Cs2TlCl5 (I4mm) (uniaxial ε_[110] = +1.5%, ε⊥ = 0) was studied in PBEsol, where its hole mass (harmonic mean over directions) equals 2.045 m_e, its energy relative to the unstrained cell equals 0.183 meV/atom and its uniaxial stress, positive in tension equals 0.212 GPa.
C28H12F4N4O2S2 (P-1) (at 3 GPa) was studied in r²SCAN+D3(BJ)-ATM (remark: doubtful), where its hole mass (harmonic mean over directions) equals 0.990 m_e.
Ge3SbO4F3 (P1) was studied in PBEsol, where its hole mass (harmonic mean over directions) equals 2.188 m_e.
vacancy-ordered double perovskite Rb2PtCl6 (biaxially strained by +1% in the (001) plane, cell otherwise fixed) was studied in MS-PBEl (remark: doubtful), where its hole mass (harmonic mean over directions) equals 2.874 m_e.
Cs3K2AgSb2 (R-3m) ((10-10) biaxial strain, ε = -1.2%) was studied in r²SCAN (remark: doubtful), where its hole mass (harmonic mean over directions) equals 1.221 m_e.
Within AM05, YGaN2 (P3m1) is found to have a hole mass (harmonic mean over directions) of 2.063 m_e.
YAlTa2O8 (P2) was studied in PBEsol, where its hole mass (harmonic mean over directions) equals 1.920 m_e and its median energy of the optical transitions equals 8.257 eV.
Within r²SCAN, SnSeO5 (C2/c) (at 6 GPa) is found to have a hole mass (harmonic mean over directions) of 2.742 m_e and a median energy of the optical transitions of 9.716 eV.
Sr2GeS3 (C2/c) was studied in optB88-vdW, where its hole mass (harmonic mean over directions) equals 1.332 m_e.
WMoSeTe3 (P-6m2) was studied in revTPSS (remark: doubtful), where its hole mass (harmonic mean over directions) equals 0.716 m_e.
Na2LiSbS4 (I-4) was studied in TASK, where its hole mass (harmonic mean over directions) equals 1.423 m_e.
Within HSE06, K4Ag3AuZr2S8 (C2) (remark: doubtful) is found to have a hole mass (harmonic mean over directions) of 0.766 m_e.
Within PBEsol, Ag2CdSiS2Se2 (C2) ((001) biaxial strain, ε = +0.8%) is found to have a hole mass (harmonic mean over directions) of 1.001 m_e, a median energy of the optical transitions of 4.599 eV, an energy relative to the unstrained cell of 0.535 meV/atom and a mean in-plane stress, positive in tension of 0.509 GPa.
S (P21/c) ((010) biaxial strain, ε = +2%) was studied in r²SCAN+D3(BJ) (remark: doubtful), where its hole mass (harmonic mean over directions) equals 1.521 m_e.
Sr2Ta2O7 (Cmc21) ((001) biaxial strain, ε = +3%) was studied in r²SCAN (remark: doubtful), where its hole mass (harmonic mean over directions) equals 1.938 m_e.
A 2D form of Ge2SeTe was studied in MS0 (remark: doubtful: the cell isn't fully relaxed), where its hole mass (harmonic mean over directions) equals 0.150 m_e.
Within HLE17, Na9NTe3 (Pm-3m) (remark: doubtful) is found to have a hole mass (harmonic mean over directions) of 2.000 m_e.
Within r²SCAN, Ga2TiO5 (Cmcm) is found to have a hole mass (harmonic mean over directions) of 1.286 m_e and a median energy of the optical transitions of 7.620 eV.
MgSe (R-3m) was studied in vdW-DF-cx, where its hole mass (harmonic mean over directions) equals 0.904 m_e.
Within TASK, K2NiF4-type Ca2GeO4 (I4/mmm) ((001) biaxial strain, ε = -0.75%) is found to have a hole mass (harmonic mean over directions) of 1.360 m_e.
InAl3SbAs3 (Pmm2) was studied in r²SCAN, where its hole mass (harmonic mean over directions) equals 0.213 m_e, its shear modulus (Hill average) equals 36.92 GPa, its Young's modulus (Hill average) equals 93.31 GPa, its Poisson's ratio (Hill average) equals 0.264 and its Vickers hardness (empirical estimate) equals 5.575 GPa.
CdSnO2 (Pmm2) was studied in SCAN+rVV10, where its hole mass (harmonic mean over directions) equals 0.287 m_e.
Tl2TeO4 (I4/mmm) was studied in r²SCAN, where its hole mass (harmonic mean over directions) equals 0.880 m_e, its shear modulus (Hill average) equals 22.89 GPa, its Young's modulus (Hill average) equals 59.33 GPa, its elastic constant C11 equals 186.2 GPa and its elastic constant C12 equals 11.38 GPa.
K2Sn4SeS7 (P1) was studied in r²SCAN (remark: doubtful), where its hole mass (harmonic mean over directions) equals 2.607 m_e.